First-principles data

With HSE06, we obtain for neutral antisite Ga on the Sb sublattice (site 5 of 5) in Ga2Al5As2Sb5 (space group R3m, no. 160) (42-atom supercell, referenced to the pure elements) (remark: doubtful: it includes the strain energy of another functional's geometry) a formation enthalpy of 2.00 eV.
With SevenNet-0 (machine-learned potential), we obtain for the neutral Si vacancy in MgLaNi2Si2 (space group P-3m1, no. 164) (24-atom supercell, referenced to the pure elements) a formation enthalpy of 1.85 eV.
Calculations on a neutral Hf vacancy (site 2 of 2) in Hf4Nb2C3N3 (space group P2/m) (24-atom cell, from the pure elements) with GGA-PBEsol yield a formation enthalpy of 5.25 eV.
Calculations on the neutral Na vacancy (site 2 of 2) in RbNa2AcI6 (space group R3, no. 146) (30-atom supercell, referenced to the pure elements) with r2SCAN+rVV10 (remark: doubtful: it includes the strain energy of another functional's geometry) yield a formation enthalpy of 4.13 eV.
Calculations on the neutral Mg vacancy (site 1 of 3) in Mg5NiO6 (space group C2/m, no. 12) (36-atom supercell, referenced to the pure elements) with GGA-PBEsol (remark: doubtful: the cell isn't fully relaxed) yield a formation enthalpy of 5.37 eV.
With r2SCAN+SOC, we obtain for a neutral Y interstitial in YPd2Si (space group P63/mmc) (32-atom cell, from the pure elements) (remark: doubtful: it includes the strain energy of another functional's geometry) a formation enthalpy of 1.65 eV.
With r²SCAN, we obtain for the neutral Se vacancy in CuIn2S2Se2 (space group C2, no. 5) (35-atom supercell, referenced to the pure elements) a formation enthalpy of 0.92 eV.
With HSE06, we obtain for the neutral Ti vacancy in Ti2TaNbC4 (space group I4/mmm, no. 139) (32-atom supercell, referenced to the pure elements) (remark: doubtful: it includes the strain energy of another functional's geometry) a formation enthalpy of 6.97 eV.
With HSE06, we obtain for the neutral Rh vacancy (14-fold site) in LaRh6In5 (space group Cmmm, no. 65) (36-atom supercell, referenced to the pure elements) (remark: doubtful: it includes the strain energy of another functional's geometry) a formation enthalpy of 1.13 eV.
Calculations on neutral interstitial H in cotunnite-type CaF2 (Ca-rich case, periodic cell with 24 atoms) with r²SCAN yield a formation enthalpy of 3.34 eV.
Calculations on neutral interstitial Cd in EuCd2Sb2 (space group P-3m1, no. 164) (30-atom supercell, referenced to the pure elements) with GGA-PBEsol yield a formation enthalpy of 1.28 eV.
Calculations on the neutral B vacancy in Y2Pd6B (space group Fm-3m, no. 225) (36-atom supercell, referenced to the pure elements) with r²SCAN yield a formation enthalpy of -0.56 eV.
With r2SCAN+rVV10, we obtain for a neutral S vacancy (site 2 of 3) in Sn5S6Se4 (space group P-3m1) (45-atom cell, from the pure elements) a formation enthalpy of 1.83 eV.
With HSE06, we obtain for the neutral Ga vacancy in YGaAl2 (space group P4/mmm, no. 123) (32-atom supercell, referenced to the pure elements) (remark: doubtful: it includes the strain energy of another functional's geometry) a formation enthalpy of 1.59 eV.
Calculations on neutral interstitial N in Pd3Ni (space group P4/mmm, no. 123) (Pd-rich case, periodic cell with 32 atoms) with r²SCAN yield a formation enthalpy of 1.35 eV.
With r2SCAN+rVV10+SOC, we obtain for neutral interstitial C in PdNi3In6 (space group P3m1, no. 156) (30-atom supercell, referenced to the pure elements) (remark: doubtful) a formation enthalpy of 3.63 eV.
Calculations on the neutral Ag vacancy in RbLiAg2Br4 (space group I222, no. 23) (32-atom supercell, referenced to the pure elements) with HSE06 (remark: doubtful: it includes the strain energy of another functional's geometry) yield a formation enthalpy of 1.42 eV.
Calculations on the neutral Cd vacancy (site 1 of 3) in Cd3Zn2S4Te (space group Imm2, no. 44) (30-atom supercell, referenced to the pure elements) with r²SCAN yield a formation enthalpy of 2.27 eV.
With HSE06+D3(BJ), we obtain for the neutral Mo vacancy in TiMo2NbS8 (space group Imm2, no. 44) (24-atom supercell, referenced to the pure elements) (remark: doubtful: it includes the strain energy of another functional's geometry) a formation enthalpy of 6.81 eV.
Calculations on the neutral Co vacancy in NiCo2Te4 (space group I4_1/amd, no. 141) (28-atom supercell, referenced to the pure elements) with HSE06 (remark: doubtful: it includes the strain energy of another functional's geometry) yield a formation enthalpy of 1.68 eV.
Calculations on the neutral Sr vacancy in Sr3Ir4Sn4 (space group I-42m, no. 121) (33-atom supercell, referenced to the pure elements) with MS-PBEl (remark: doubtful: it includes the strain energy of another functional's geometry) yield a formation enthalpy of 2.32 eV.
Calculations on a neutral Cu vacancy in Co4NiCu3 (space group R-3m) (32-atom cell, from the pure elements) with PET-OMat-S (machine-learned potential) yield a formation enthalpy of 1.26 eV.
Calculations on the neutral N vacancy (site 2 of 6) in ScAl5N6 (space group P3m1, no. 156) (48-atom supercell, referenced to the pure elements) with HSE06 yield a formation enthalpy of 4.19 eV.
With r2SCAN+SOC, we obtain for a neutral W-on-Ta antisite (site 2 of 3) in Ta3W2Mo3P8 (space group Pm) (32-atom cell, from the pure elements) (remark: doubtful: it includes the strain energy of another functional's geometry) a formation enthalpy of 1.21 eV.
With optB88-vdW, we obtain for the neutral S vacancy in Hf4AuC2S (space group P-6m2, no. 187) (32-atom supercell, referenced to the pure elements) (remark: doubtful: it includes the strain energy of another functional's geometry) a formation enthalpy of 4.41 eV.
Calculations on the neutral Zn vacancy (site 4 of 4) in LaAg4Zn8 (space group C2/m, no. 12) (26-atom supercell, referenced to the pure elements) with PET-OMat-S (machine-learned potential) yield a formation enthalpy of 0.62 eV.
Calculations on a neutral Ag vacancy (site 3 of 3) in Ag5Al3 (space group C2/m) (24-atom cell, Ag-rich) with r2SCAN+SOC (remark: doubtful: it includes the strain energy of another functional's geometry) yield a formation enthalpy of 0.65 eV.
With AM05, we obtain for neutral interstitial Li in TiHf2NbO8 (space group Cmmm, no. 65) (24-atom supercell, referenced to the pure elements) (remark: doubtful: it includes the strain energy of another functional's geometry) a formation enthalpy of -0.59 eV.
With GGA-PBEsol, we obtain for the neutral Sb vacancy (site 1 of 2) in Pd12CuSb3 (space group P4/mmm, no. 123) (32-atom supercell, referenced to the pure elements) a formation enthalpy of 3.11 eV.
With r²SCAN, we obtain for neutral interstitial C in Ba3Rh2BiO9 (space group P-3m1, no. 164) (30-atom supercell, referenced to the pure elements) (remark: doubtful) a formation enthalpy of -0.66 eV.
Calculations on the neutral Al vacancy (next to 1 N) in GaAl2N2As (space group P1, no. 1) (24-atom supercell, referenced to the pure elements) with optB88-vdW (remark: doubtful: it includes the strain energy of another functional's geometry) yield a formation enthalpy of 1.65 eV.
Calculations on the neutral Ti vacancy (site 1 of 2) in Ti2NAs (space group R3m, no. 160) (28-atom supercell, referenced to the pure elements) with PET-OMat-S (machine-learned potential) yield a formation enthalpy of 2.93 eV.